Simulation summary

Fe2Co2Ni(1 0 0) surface (space group I4mm, no. 107), 4.9 Å film / r2SCAN meta-GGA / net magnetic moment 2.11 μB per atom
Ag2SnSb (space group P21/m, no. 11), neutral Sn-on-Ag antisite (Sn_{Ag}) (site 2 of 2), 32-atom cell, from the pure elements / PET-OMat-S (machine-learned potential) / formation energy 0.17 eV
AlGeTe3 (space group Cmc21, no. 36), sheet, 1 layer / r²SCAN+rVV10 / density of states within about 0.2 eV of the Fermi level 0.395 states/eV per atom
Y3ScIn4 (space group P4/mmm), (110) surface, 5.1 Å film / HSE06 hybrid DFT (remark: doubtful: it includes the strain energy of another functional's geometry) / surface energy 0.96 J/m²
Zr5Cu2Al (space group I4/mmm, no. 139) / r2SCAN meta-GGA / volume 19.0 Å³ per atom
NbTi2C3 (space group P-3m1), (11-20) surface, 9.2 Å film / HSE06 hybrid DFT (remark: doubtful: it includes the strain energy of another functional's geometry) / surface energy 3.86 J/m²
NbSe2I2 (space group C2/m, no. 12) / DFT-LDA / theoretical smallest direct gap 1.014 eV
cadmium(II) oxide (CdO) (space group P63/mmc, no. 194), (0001) face, 7.1 Å film / WC (remark: doubtful: it includes the strain energy of another functional's geometry) / surface energy 0.55 J/m² [observed: CdO (Fm-3m): mean surface energy 0.5 J/m² (rough surface enthalpy from heat of dissolution of powder, heat of solution calorimetry)]